Calculated properties

## ordered Ge0.6Si0.4 (I41/amd)
optB88-vdW results
ΔH_f: 0.0 eV per atom

## ordered Sc0.5Al0.5N (C2/m)
MACE-MPA-0 (machine-learned potential) results
ΔH_f: -1.5 eV per atom

## CdGaSn2 (P4/mmm)
PET-MAD-S 1.6 (machine-learned potential) results
ΔH_f: 0.2 eV per atom

## CaMgK2I6 (Pm)
r²SCAN+rVV10 results
ΔH_f: -1.8 eV per atom

## TlTaF6 (R-3m)
PET-MAD-S 1.6 (machine-learned potential) results
ΔH_f: -3.2 eV per atom

## MgAu2SiSSe3 (Cm)
DFT-PBEsol results
ΔH_f: -0.4 eV per atom

## Li2In (Cmcm)
MACE-MPA-0 (machine-learned potential) results
ΔH_f: -0.3 eV per atom

## CaYCu2Ge2 (P-3m1)
DFT (r2SCAN) results
remark: doubtful: it relaxed to a cell whose proportions differ from the given one's by over 8%
ΔH_f: -0.6 eV per atom

## ordered Na1.25Li0.75O (P-43m)
PBEsol+D3(BJ) results
ΔH_f: -1.5 eV per atom

## Zn4Si (I4/m)
DFT (r2SCAN) results
ΔH_f: 0.2 eV per atom

## Mg3YCu4 (P4/mmm)
DFT-PBEsol results
ΔH_f: -0.1 eV per atom

## TaMo2C (P63/mmc)
DFT-PBEsol results
ΔH_f: -0.1 eV per atom